DFT results

Calculations on neutral V<sub>C</sub> (site 2 of 4) in Ge<sub>2</sub>Si<sub>3</sub>C<sub>2</sub> [Cm] (42-atom cell, from the pure elements) with PBEsol yield a ΔE<sub>f</sub> of -1.1 eV.